Computed values

Crystal & Symmetry & Case & Method & Remark & Result \\
\hline
InGa$_{2}$PAs$_{2}$ & Imm2 & - & PBE & - & volumetric mass density 4.910 g/cm³; ⟨d$_{NN}$⟩ 2.452 Å; lattice parameter a 4.113 Å; length of lattice vector b 12.29 Å; lattice parameter c 5.821 Å; mean bond length at the Ga site for 4-fold coordination 2.469 Å \\
Mg$_{2}$Pb (magnesium plumbide) & P$\bar{3}$m1 & - & r2SCAN & - & calculated VBM–CBM gap 0.0 eV \\
gallium aluminum nitride GaAlN$_{2}$ & P3m1 & (11$\bar{2}$0) face, 7.9 Å thick layer & PBE & - & E$_{vac}$ − E$_{CBM}$ 3.6 eV \\
Pt2Mo-type MoNi2 & Immm & (110) surface, 6.3 Å film & PBE & - & workfunction 4.9 eV \\
Ge$_{2}$SiN$_{4}$ & Pm & - & PBEsol & - & calculated widest gap in the density of states around E$_{F}$ 2.642 eV; calculated energy gap between occupied and unoccupied states 2.642 eV \\
auricupride (AuCu$_{3}$) & - & (111) face, 12.9 Å thick layer & PBEsol+D3 & doubtful: it includes the strain energy of another functional's geometry & specific surface energy 2.2 J/m2 \\
nickel platinum palladium silicide Ni$_{2}$PtPd$_{3}$Si$_{3}$ & Amm2 & - & PBEsol & - & enthalpy of formation -0.6 eV/atom \\
magnesium cadmium oxide Mg$_{4}$CdO$_{5}$ & Immm & (010) face, 4.4 Å thick layer & PBE+D3 & - & ionization potential 5.0 eV \\
magnesium cadmium oxide MgCd$_{3}$O$_{4}$ & Pm$\bar{3}$m & - & MACE-MPA-0 (machine-learned potential) & - & mean atomic volume 13 Å³ per atom \\
CdBrCl & Cm & - & LDA & - & enthalpy of formation -1.4 eV/atom \\
Al5In3P4As2Sb2 & Cm & - & PET-OMAD-S (machine-learned potential) & - & modulus of rigidity (Hill average) 30.35 GPa; VRH Young's modulus 78.41 GPa; ω$_{max}$(Γ) of the simulation cell 405.5 cm^-1; alloy formation enthalpy from the Pm parent compounds In$_{4}$P$_{2}$AsSb and Al$_{4}$P$_{2}$AsSb 12.59 meV/atom; ν (Hill average) 0.292; Vickers hardness (empirical model) 4.583 GPa \\
TlGaPAs & R3m & Pb substituting for Ga, 25% Pb & PBEsol & - & calculated energy gap between occupied and unoccupied states 0.000 eV \\
Ir-Pd compound Ir$_{2}$Pd & I4/mmm & at a (001) biaxial strain of -0.8% & WC & doubtful: the average over energy may be far from the value at the Fermi level itself, and can even change the other way & mean density of states in a window of roughly ±0.4 eV centred on E$_{F}$ 1.166 states/eV per atom \\
Mg$_{3}$SSe$_{2}$ & I$\bar{4}$m2 & (100) face, 4.1 Å thick layer & HSE06@PBE & - & calculated VBM–CBM gap 4.1 eV \\
Sr-Mg-Bi compound SrMg$_{2}$Bi$_{2}$ & P$\bar{3}$m1 & (11$\bar{2}$0) face, 4.8 Å thick layer & PBE & - & E$_{vac}$ − E$_{CBM}$ 3.1 eV \\
W$_{2}$S$_{3}$Se & C2/m & point defect $\mathrm{Fe_{W}}$ (next to 4 S and 2 Se), on 1 of 8 sublattice sites & PBE+D3(BJ) & - & energy of substitution 2.4 eV \\